Hf4NiPd7Sn4 (P-43m)
functional: r2SCAN+rVV10
remark: doubtful: the cell and its end members may not have kept one structure
formation energy referenced to the Fm-3m phases of HfPd2Sn and HfNi2Sn: 10.13 meV per atom